{"formula": "Rb2KCu3Sb2", "sg": "R-3m", "xc": "DFT-HSE06", "remark": "doubtful: it includes the strain energy of another functional's geometry", "E_form [eV per atom]": -0.3}
{"formula": "Y4CGa2", "sg": "I4/mmm", "xc": "DFT-PBEsol", "E_form [eV per atom]": -0.5}
{"formula": "MoPbO2", "sg": "P3m1", "xc": "DFT (LDA)", "E_form [eV per atom]": -1.4}
{"formula": "TiCo2CuAlGa", "sg": "Pmm2", "case": "Pmm2-type order, 0% pairs of dissimilar atoms", "xc": "DFT (LDA)", "remark": "doubtful: it includes the strain energy of another functional's geometry", "E_form [eV per atom]": -0.4}
{"formula": "Ti2Fe3Al", "sg": "P4/mmm", "xc": "DFT-r2SCAN", "E_form [eV per atom]": -0.2}
{"formula": "Ti3TaZn2C2", "sg": "P3m1", "xc": "GAM", "E_form [eV per atom]": -0.2}
{"formula": "DyInSe2", "sg": "R-3m", "xc": "MS0", "E_form [eV per atom]": -1.3}
{"formula": "CaIn2Sb", "sg": "P4/mmm", "xc": "DFT-HSE06", "E_form [eV per atom]": -0.4}
{"formula": "MoFeB2", "sg": "Pnma", "xc": "SevenNet-l3i5 (machine-learned potential)", "E_form [eV per atom]": -0.4}
{"formula": "ordered CdPbSSe0.5Te0.5", "sg": "Amm2", "xc": "PET-OMat-S (machine-learned potential)", "E_form [eV per atom]": -0.4}
{"formula": "Ba2Bi2O5", "sg": "Ima2", "xc": "SCAN", "remark": "doubtful: it includes the strain energy of another functional's geometry", "E_form [eV per atom]": -2.0}
{"formula": "H4Hg2P2BrCl", "sg": "Pmm2", "xc": "MACE-MPA-0+D3(BJ) (machine-learned potential)", "E_form [eV per atom]": -0.3}